Simulation summary

Within scalar-relativistic ωB97M-V, the isolated neutral Hf–Hf diatomic system (lowest electronic state found, relative to the separate atoms) (remark: not checked against measurements) is found to have an interaction energy at a separation of 0.4 Å of 9853.6 eV, an interaction energy at a separation of 0.45 Å of 6841.8 eV, an interaction energy at a separation of 0.5 Å of 4835.6 eV, an interaction energy at a separation of 0.6 Å of 2475.2 eV, an interaction energy at a separation of 0.7 Å of 1320.1 eV and an interaction energy at a separation of 0.8 Å of 744.4 eV.

a two-atom system of uncharged Ne and Pt in free space (lowest electronic state found, relative to the separate atoms) was studied in scalar-relativistic r2SCAN (remark: not checked against measurements), where its interaction energy at a separation of 0.25 Å equals 7472.4 eV, its interaction energy at a separation of 0.3 Å equals 4778.8 eV, its interaction energy at a separation of 0.35 Å equals 3198.4 eV, its interaction energy at a separation of 0.4 Å equals 2229.2 eV, its interaction energy at a separation of 0.45 Å equals 1597.5 eV and its interaction energy at a separation of 0.5 Å equals 1162.2 eV.

Within scalar-relativistic ωB97M-V, a two-atom system of uncharged He and Cu in free space (lowest electronic state found, relative to the separate atoms) (remark: not checked against measurements) is found to have an interaction energy at a separation of 2 Å of 0.277 eV, an interaction energy at a separation of 2.2 Å of 0.180 eV, an interaction energy at a separation of 2.4 Å of 0.115 eV, an interaction energy at a separation of 2.6 Å of 0.071 eV and an interaction energy at a separation of 2.8 Å of 0.043 eV.

an isolated pair of neutral K and Ti atoms (lowest electronic state found, relative to the separate atoms) was studied in scalar-relativistic ωB97M-V (remark: not checked against measurements), where its interaction energy at a separation of 1.8 Å equals 4.280 eV, its interaction energy at a separation of 2 Å equals 2.126 eV, its interaction energy at a separation of 2.2 Å equals 1.084 eV, its interaction energy at a separation of 2.4 Å equals 0.490 eV, its interaction energy at a separation of 2.6 Å equals 0.106 eV and its interaction energy at a separation of 2.8 Å equals -0.137 eV.

Within scalar-relativistic LDA, a two-atom system of uncharged N and As in free space (lowest electronic state found, relative to the separate atoms) (remark: not checked against measurements) is found to have an interaction energy at a separation of 0.125 Å of 10910.4 eV, an interaction energy at a separation of 0.15 Å of 7849.9 eV, an interaction energy at a separation of 0.2 Å of 4471.0 eV, an interaction energy at a separation of 0.25 Å of 2826.0 eV, an interaction energy at a separation of 0.3 Å of 1921.8 eV and an interaction energy at a separation of 0.35 Å of 1318.5 eV.

Within scalar-relativistic PBE0, an isolated pair of neutral Al and Rh atoms (lowest electronic state found, relative to the separate atoms) (remark: not checked against measurements) is found to have an interaction energy at a separation of 1.8 Å of -1.410 eV and an interaction energy at a separation of 2 Å of -2.601 eV.

a two-atom system of uncharged Cu and Kr in free space (lowest electronic state found, relative to the separate atoms) was studied in scalar-relativistic PBE0 (remark: not checked against measurements), where its interaction energy at a separation of 0.25 Å equals 10604.6 eV, its interaction energy at a separation of 0.3 Å equals 6963.6 eV, its interaction energy at a separation of 0.35 Å equals 4604.5 eV, its interaction energy at a separation of 0.4 Å equals 3184.9 eV, its interaction energy at a separation of 0.45 Å equals 2290.4 eV and its interaction energy at a separation of 0.5 Å equals 1670.6 eV.

Within scalar-relativistic MP2, a two-atom system of uncharged B and Te in free space (lowest electronic state found, relative to the separate atoms) (remark: not checked against measurements) is found to have an interaction energy at a separation of 1 Å of 52.26 eV, an interaction energy at a separation of 1.1 Å of 33.39 eV, an interaction energy at a separation of 1.2 Å of 20.29 eV, an interaction energy at a separation of 1.3 Å of 11.20 eV, an interaction energy at a separation of 1.4 Å of 5.030 eV and an interaction energy at a separation of 1.5 Å of 0.989 eV.

Within scalar-relativistic PBE0, an isolated pair of neutral F and Ba atoms (lowest electronic state found, relative to the separate atoms) (remark: not checked against measurements) is found to have an interaction energy at a separation of 1.1 Å of 42.40 eV, an interaction energy at a separation of 1.2 Å of 24.19 eV, an interaction energy at a separation of 1.3 Å of 13.10 eV, an interaction energy at a separation of 1.4 Å of 6.135 eV, an interaction energy at a separation of 1.5 Å of 1.614 eV and an interaction energy at a separation of 1.6 Å of -1.385 eV.

a two-atom system of uncharged Kr and I in free space (lowest electronic state found, relative to the separate atoms) was studied in scalar-relativistic PBE0 (remark: not checked against measurements), where its interaction energy at a separation of 0.3 Å equals 11128.8 eV, its interaction energy at a separation of 0.35 Å equals 7613.5 eV, its interaction energy at a separation of 0.4 Å equals 5275.4 eV, its interaction energy at a separation of 0.45 Å equals 3740.7 eV, its interaction energy at a separation of 0.5 Å equals 2747.5 eV and its interaction energy at a separation of 0.6 Å equals 1594.7 eV.

an isolated pair of neutral Sc and Y atoms (lowest electronic state found, relative to the separate atoms) was studied in scalar-relativistic MP2 (remark: not checked against measurements; less sure, as one determinant describes the pair poorly), where its interaction energy at a separation of 2.4 Å equals 0.359 eV.

a two-atom system of uncharged Se and Nb in free space (lowest electronic state found, relative to the separate atoms) was studied in scalar-relativistic LDA (remark: not checked against measurements), where its interaction energy at a separation of 0.3 Å equals 8781.7 eV, its interaction energy at a separation of 0.35 Å equals 5886.2 eV, its interaction energy at a separation of 0.4 Å equals 4079.2 eV, its interaction energy at a separation of 0.45 Å equals 2949.1 eV, its interaction energy at a separation of 0.5 Å equals 2163.3 eV and its interaction energy at a separation of 0.6 Å equals 1143.4 eV.

Within scalar-relativistic ωB97M-V, a two-atom system of uncharged Cl and Mo in free space (lowest electronic state found, relative to the separate atoms) (remark: not checked against measurements) is found to have an interaction energy at a separation of 0.6 Å of 757.2 eV, an interaction energy at a separation of 0.7 Å of 465.9 eV, an interaction energy at a separation of 0.8 Å of 293.2 eV, an interaction energy at a separation of 0.9 Å of 183.6 eV, an interaction energy at a separation of 1 Å of 115.1 eV and an interaction energy at a separation of 1.1 Å of 73.89 eV.

Within scalar-relativistic r2SCAN, a two-atom system of uncharged P and Cs in free space (lowest electronic state found, relative to the separate atoms) (remark: not checked against measurements) is found to have an interaction energy at a separation of 0.25 Å of 8603.8 eV, an interaction energy at a separation of 0.3 Å of 5734.2 eV, an interaction energy at a separation of 0.35 Å of 3900.4 eV, an interaction energy at a separation of 0.4 Å of 2732.7 eV, an interaction energy at a separation of 0.45 Å of 1984.7 eV and an interaction energy at a separation of 0.5 Å of 1489.7 eV.

Within scalar-relativistic PBE0, the isolated neutral Sr–Sr diatomic system (lowest electronic state found, relative to the separate atoms) (remark: not checked against measurements) is found to have an interaction energy at a separation of 1.3 Å of 70.12 eV, an interaction energy at a separation of 1.4 Å of 49.99 eV, an interaction energy at a separation of 1.5 Å of 36.08 eV, an interaction energy at a separation of 1.6 Å of 26.29 eV, an interaction energy at a separation of 1.8 Å of 14.22 eV and an interaction energy at a separation of 2 Å of 8.082 eV.

Within scalar-relativistic r2SCAN, a two-atom system of uncharged H and Ti in free space (lowest electronic state found, relative to the separate atoms) (remark: not checked against measurements) is found to have an interaction energy at a separation of 0.25 Å of 372.6 eV and an interaction energy at a separation of 0.3 Å of 256.3 eV.

Within scalar-relativistic r2SCAN, a two-atom system of uncharged P and Zn in free space (lowest electronic state found, relative to the separate atoms) (remark: not checked against measurements) is found to have an interaction energy at a separation of 0.5 Å of 876.0 eV, an interaction energy at a separation of 0.6 Å of 504.1 eV, an interaction energy at a separation of 0.7 Å of 283.4 eV, an interaction energy at a separation of 0.8 Å of 163.6 eV, an interaction energy at a separation of 0.9 Å of 99.14 eV and an interaction energy at a separation of 1 Å of 62.86 eV.

Within scalar-relativistic MP2, an isolated pair of neutral P and Cu atoms (lowest electronic state found, relative to the separate atoms) (remark: not checked against measurements) is found to have an interaction energy at a separation of 0.2 Å of 8294.3 eV, an interaction energy at a separation of 0.25 Å of 5200.4 eV, an interaction energy at a separation of 0.3 Å of 3399.5 eV, an interaction energy at a separation of 0.35 Å of 2291.5 eV, an interaction energy at a separation of 0.4 Å of 1587.5 eV and an interaction energy at a separation of 0.45 Å of 1136.5 eV.

a two-atom system of uncharged C and Sc in free space (lowest electronic state found, relative to the separate atoms) was studied in scalar-relativistic Hartree-Fock (remark: not checked against measurements), where its interaction energy at a separation of 1.4 Å equals 3.258 eV and its interaction energy at a separation of 1.5 Å equals 1.818 eV.